Computed values

According to optB88-vdW//r2SCAN+rVV10, HfI4 adsorbed on a full inhibitor layer of aniline (bound by aniline → C6H6N* + ½ H2; 2.7 per nm²) on bare W(110) (1.48 nm² cell) (remark: not checked against measurements) has an adsorption energy for molecular (undissociated) adsorption, negative if favorable of -1.04 eV.

At the r2SCAN+rVV10 level, HfCl4 adsorbed on a full inhibitor layer of benzoic acid (bound by PhCOOH + OH* → C7H5O2* + H2O; 5.0 per nm²) on a-HfO$_{2}$ with a surface OH coverage of 6.7 per nm² (simulation cell cross-section 1.19 nm²) (remark: not checked against measurements; one patch of a glass that a learned potential made) shows an adsorption energy for molecular (undissociated) adsorption, negative if favorable of -0.43 eV.

According to rev-vdW-DF2//r2SCAN+rVV10, GaCl3 adsorbed on a full inhibitor layer of (dimethylamino)trimethylsilane (bound by SiMe3(NMe2) + H* → SiC3H9* + C2H7N; 2.8 per nm²), less one molecule per cell, on a-SiO$_{2}$ with a surface OH coverage of 4.1 per nm² (simulation cell cross-section 1.45 nm²) (remark: not checked against measurements; one patch of a glass that a learned potential made; the slab has a lower form) has an adsorption energy for molecular (undissociated) adsorption, negative if favorable of -0.86 eV.

At the rev-vdW-DF2//r2SCAN+rVV10 level, MoCl5 adsorbed on a full inhibitor layer of (dimethylamino)trimethylsilane (bound by SiMe3(NMe2) → SiC3H9* + C2H6N*; 1.1 per nm²) on (0001)-oriented Ru with a (2×2) superstructure of hcp-bound O (one O per four surface Ru atoms) (simulation cell cross-section 1.76 nm²) (remark: not checked against measurements; the inhibitors move aside, over an unknown barrier) shows an adsorption energy for molecular (undissociated) adsorption, negative if favorable of -3.52 eV.

According to rev-vdW-DF2//r2SCAN+rVV10, bis(cyclopentadienyl)dimethylhafnium adsorbed on a full inhibitor layer of acetic acid (bound by AcOH → C2H3O2* + ½ H2; 6.7 per nm²) on clean (111) surface of copper (simulation cell cross-section 1.48 nm²) (remark: not checked against measurements) has an adsorption energy for molecular (undissociated) adsorption, negative if favorable of -0.38 eV.

According to optB88-vdW//r2SCAN+rVV10, H2 adsorbed on a full inhibitor layer of butanoic acid (bound by nPrCOOH → C4H7O2* + ½ H2; 5.6 per nm²) on bare TiN(100) (1.78 nm² cell) (remark: r2SCAN+rVV10 missed its lab check on layers' densities and losses) has an adsorption energy for molecular (undissociated) adsorption, negative if favorable of -0.07 eV.

At the optB88-vdW//r2SCAN+rVV10 level, tricarbonyl(trimethylenemethane)ruthenium adsorbed on a full inhibitor layer of (dimethylamino)trimethylsilane (bound by SiMe3(NMe2) → SiMe3(NMe2)*; 0.9 per nm²) on Al$_{2}$O$_{3}$ (amorphous, 7.2 surface F per nm²) (simulation cell cross-section 1.11 nm²) (remark: not checked against measurements; one patch of a glass that a learned potential made; the slab has a lower form) shows an adsorption energy for molecular (undissociated) adsorption, negative if favorable of -1.09 eV.

At the HSE06-D3(BJ)//r2SCAN+rVV10 level, H2 adsorbed on amorphous Ta2O5 with 4.7 OH per nm², carrying the product of O-H* + Mo(NMe2)4 → O-Mo(NMe2)3* + HNMe2 (with further changes of bonds) (1.27 nm² cell) (remark: not checked against measurements; one patch of a glass that a learned potential made; the precursor's own reaction is doubtful; the slab has a lower form) shows an adsorption energy for molecular (undissociated) adsorption, negative if favorable of -0.17 eV.

At the optB88-vdW//r2SCAN+rVV10 level, H2 adsorbed on a full inhibitor layer of benzenethiol (bound by PhSH → C6H5S* + ½ H2; 2.0 per nm²) on clean (110) surface of molybdenum (simulation cell cross-section 1.54 nm²) (remark: r2SCAN+rVV10 missed its lab check on layers' densities and losses; includes a rearrangement of the surface) shows an adsorption energy for molecular (undissociated) adsorption, negative if favorable of -0.18 eV.

According to r2SCAN+rVV10, tetrakis(dimethylamido)hafnium adsorbed on bare β-Mo2N(001) (simulation cell cross-section 1.44 nm²) (remark: not checked against measurements; r2SCAN+rVV10's magnetism here may be an artefact; the slab has a lower form) has an adsorption energy for molecular (undissociated) adsorption, negative if favorable of -4.12 eV.

At the rev-vdW-DF2//r2SCAN+rVV10 level, H2 adsorbed on a full inhibitor layer of butanethiol (bound by BuSH + OH* → C4H9S* + H2O; 4.1 per nm²) on amorphous MoO$_{3}$ surface bearing 4.1 OH groups per square nanometer, a model of the native oxide on Mo metal (simulation cell cross-section 1.46 nm²) (remark: r2SCAN+rVV10 missed its lab check on layers' densities and losses; one patch of a glass that a learned potential made) shows an adsorption energy for molecular (undissociated) adsorption, negative if favorable of -0.06 eV.

According to r2SCAN+rVV10, RuO4 adsorbed on Si(100)(2×1) saturated with one NH$_{2}$/H pair per dimer (all NH$_{2}$ on one side of the row) (simulation cell cross-section 1.18 nm²) (remark: not checked against measurements; a lower, reacted state exists; an electron probably moves on adsorption) has an adsorption energy for molecular (undissociated) adsorption, negative if favorable of -0.70 eV.